DFT (r2SCAN) predicts that the (11-20) surface of Ru4RhNi [P3m1] (6.7 Å film) has a density of states within about 0.2 eV of the Fermi level of 1.381 states/eV per atom.
optPBE-vdW gives a (11-20) slab of LiCeCu₂P₂ [P-3m1] (7.9 Å thick film) a density of states within about 0.2 eV of the Fermi level of 1.094 states/eV per atom, a spin polarisation near the Fermi level of 88.22 % and a largest spin moment on one atom of 0.955 μB.
DFT (r2SCAN) gives Ca₃Sn [P6₃/mmc] a density of states within about 0.2 eV of the Fermi level of 0.306 states/eV per atom.
HSEsol gives ThCr2Si2-type TbFe₂Ge₂ (remark: doubtful: the run may have ended in a false, metastable or unconverged electronic or spin state) a density of states within about 0.2 eV of the Fermi level of 0.906 states/eV per atom, a spin polarisation near the Fermi level of -73.24 % and a largest spin moment on one atom of 6.099 μB.
DFT (r2SCAN) predicts that a (1 0 0) slab of Pt₅Zn₂Al [Pbam] (8.1 Å thick film) has a density of states within about 0.2 eV of the Fermi level of 0.467 states/eV per atom.
r2SCAN+SOC predicts that the (001) surface of Zr3NbBi [C2/m] (11.0 Å film) has a density of states within about 0.2 eV of the Fermi level of 1.306 states/eV per atom.
DFT (LDA) predicts that a (11-20) slab of Ti₄SiC₂S [P-6m2] (4.6 Å thick film) has a density of states within about 0.2 eV of the Fermi level of 0.532 states/eV per atom.
r2SCAN+D3(BJ) predicts that ZrVSe₄ [P2/m] has a density of states within about 0.2 eV of the Fermi level of 0.356 states/eV per atom, a spin polarisation near the Fermi level of 64.75 %, a shear modulus (Hill average) of 22.81 GPa, a Young's modulus (Hill average) of 56.58 GPa, a largest spin moment on one atom of 1.454 μB and a Poisson's ratio (Hill average) of 0.240.
HSEsol predicts that a (1 0 0) slab of CsAgBiCl₆ [C2] (10.7 Å thick film) (remark: doubtful: the average over energy may be far from the value at the Fermi level itself, and can even change the other way) has a density of states within about 0.2 eV of the Fermi level of 0.411 states/eV per atom.
vdW-DF3-opt2 gives Ag₄Zn [C2/m] a density of states within about 0.2 eV of the Fermi level of 0.272 states/eV per atom.
DFT (r2SCAN) predicts that a (1 1 1) slab of L12 Cu₃Zn (6.3 Å thick film) (remark: doubtful: the k-mesh, or the interpolation on it, may be too coarse) has a density of states within about 0.2 eV of the Fermi level of 0.368 states/eV per atom.
MS1 gives the (010) surface of TiCoP [Pnma] (3.5 Å film) a density of states within about 0.2 eV of the Fermi level of 0.968 states/eV per atom.
DFT (r2SCAN) predicts that Nb₆FeAs₂ [P-62m] has a density of states within about 0.2 eV of the Fermi level of 0.691 states/eV per atom.
DFT (PBEsol) predicts that Sc₂CuGa₃ [P3m1] has a density of states within about 0.2 eV of the Fermi level of 0.250 states/eV per atom, a shear modulus (Hill average) of 68.25 GPa, a Young's modulus (Hill average) of 165.4 GPa, an elastic constant C11 of 196.0 GPa, an elastic constant C12 of 73.52 GPa and an elastic constant C13 of 47.37 GPa.
DFT (r2SCAN) gives a (001) film of Ti₂Co₇ (~12 Å thick, outermost Co replaced by Ir) (remark: doubtful) a density of states within about 0.2 eV of the Fermi level of 0.905 states/eV per atom, a spin polarisation near the Fermi level of -30.14 % and a largest spin moment on one atom of 1.817 μB.
DFT (PBEsol) gives a (11-20) slab of WCoNi₂Si₅ [P3m1] (5.6 Å thick film) a density of states within about 0.2 eV of the Fermi level of 0.598 states/eV per atom.
HISS gives a (0 0 1) slab of LaAu₄ [I4/mmm] (4.8 Å thick film) (remark: doubtful) a density of states within about 0.2 eV of the Fermi level of 0.373 states/eV per atom.
r2SCAN+SOC predicts that La₂Pt₂SbP [P3m1] has a density of states within about 0.2 eV of the Fermi level of 0.373 states/eV per atom.
DFT (r2SCAN) predicts that a (11-20) slab of Mg₄Pd₂GaAl [P-6m2] (8.8 Å thick film) (remark: doubtful) has a density of states within about 0.2 eV of the Fermi level of 0.519 states/eV per atom.
hybrid DFT (HSE06) predicts that a (1 1 0) slab of TaMo₂ [P4/mmm] (9.0 Å thick film) (remark: doubtful) has a density of states within about 0.2 eV of the Fermi level of 0.559 states/eV per atom.
r2SCAN+rVV10 gives a (0 1 0) slab of NbW [Cmmm] (9.1 Å thick film) a density of states within about 0.2 eV of the Fermi level of 0.796 states/eV per atom.
SOGGA predicts that a (1 0 1) slab of Hf₅RhSb₂ [I4/mcm] (12.2 Å thick film) has a density of states within about 0.2 eV of the Fermi level of 0.991 states/eV per atom.
DFT (r2SCAN) gives LaRhP [P6₃/mmc] a density of states within about 0.2 eV of the Fermi level of 0.838 states/eV per atom.
DFT (PBEsol) gives a (110) film of LaScAgGa (~13 Å thick, outermost Ga replaced by Al) a density of states within about 0.2 eV of the Fermi level of 0.966 states/eV per atom.
DFT (PBEsol) predicts that a (010) film of Nb5Ni (about 13 Å thick ({110} on the underlying cubic axes)) has a density of states within about 0.2 eV of the Fermi level of 1.184 states/eV per atom.
DFT (r2SCAN) predicts that a (11-20) slab of Ni₂AgCuAl₆ [P3m1] (8.2 Å thick film) has a density of states within about 0.2 eV of the Fermi level of 0.308 states/eV per atom.
hybrid DFT (HSE06) gives a (1 1 0) slab of ZrTi₂C₃ [I4/mmm] (4.4 Å thick film) a density of states within about 0.2 eV of the Fermi level of 0.064 states/eV per atom.
WC gives Pd₆SnSb₂ [P-62m] a density of states within about 0.2 eV of the Fermi level of 0.385 states/eV per atom.
vdW-DF3-opt2 predicts that a sheet of AgP₂F₁₂ [P-1] (1 monolayer) (remark: doubtful: the average over energy may be far from the value at the Fermi level itself, and can even change the other way) has a density of states within about 0.2 eV of the Fermi level of 0.368 states/eV per atom.
WC gives the (110) surface of MgZrPdZn [F-43m] (9.2 Å film) a density of states within about 0.2 eV of the Fermi level of 0.675 states/eV per atom.
N12 gives the (001) surface of CaLa2Zn [Immm] (6.1 Å film) (remark: doubtful) a density of states within about 0.2 eV of the Fermi level of 2.183 states/eV per atom.
DFT (PBEsol) predicts that IrAl₆Si₂ [P-62m] has a density of states within about 0.2 eV of the Fermi level of 0.213 states/eV per atom.